Simulation summary

DFT-PBEsol gives 39R-silicon carbide [R3m] a heat of formation of -0.27 eV per atom. In experiments on SiC (3C, F-43m), the formation enthalpy is -66.9 kJ/mol (300 K).